DFT results

RPBE at r2SCAN's lattice predicts that the (S_{Si} + N_{Si}) complex in diamond cubic elemental silicon (charge +1, C3v symmetry, local vibrational mode: the only one, 2-fold degenerate) has a harmonic wavenumber (64-site cell, one k-point) of 663 cm-1.
r2SCAN meta-GGA gives B_{i} in alpha-quartz silicon(IV) oxide (charge +3, C2 symmetry, local vibrational mode: the 2nd highest of 4, in a phonon gap) (remark: its lab check passed, but had no case like this) a harmonic wavenumber of 962 cm-1 and a harmonic wavenumber (¹⁰B in place of ¹¹B at the defect's B) of 971 cm-1.